Computed values

Formula	Case	Method	Remark	Si 2p ΔBE due to the defect (initial state, single atom, r = 3.7 Å from the defect centre) [eV]	Si 2p ΔBE due to the defect (initial state, single atom, r = 3.8 Å from the defect centre) [eV]	O 1s ΔBE due to the defect (initial state, single atom, r = 3.9 Å from the defect centre) [eV]	Si 2p ΔBE due to the defect (initial state, single atom, r = 3.9 Å from the defect centre) [eV]
SiO2 on Si(001) (model 2)	interstitial H (charge -1; at the interface; nearest its centre are H at 0.0 Å, Si at 1.5 Å and O at 2.3 Å) in a stack	PBEsol on HSE06 geometries	atoms' shifts narrowly missed their lab check; one small model of the interface	-0.37	-0.29	-0.23	-0.26